* Tl2PbSe3 [C2/m]: DFT-PBEsol ΔH_f -0.3 eV atom⁻¹
* Ti9Nb [P-6m2]: DFT-r2SCAN ΔH_f 0.0 eV atom⁻¹
* FeMoPSb [Pm]: PET-OMat-S (machine-learned potential) ΔH_f -0.1 eV atom⁻¹
* CuCo2 [P-6m2]: DFT-PBE ΔH_f 0.1 eV atom⁻¹
* InBNP [Cm]: PET-OMat-S (machine-learned potential) (remark: doubtful: it includes the strain energy of another functional's geometry) ΔH_f 0.3 eV atom⁻¹
* Au3SbBi2 [P3m1]: DFT-PBEsol ΔH_f 0.2 eV atom⁻¹
* TiTaSi4 [Amm2]: DFT-PBE (remark: doubtful: it includes the strain energy of another functional's geometry) ΔH_f -0.4 eV atom⁻¹
* Sr2HfTiO6 [P4/mcc]: RPBE (remark: doubtful: it includes the strain energy of another functional's geometry) ΔH_f -3.0 eV atom⁻¹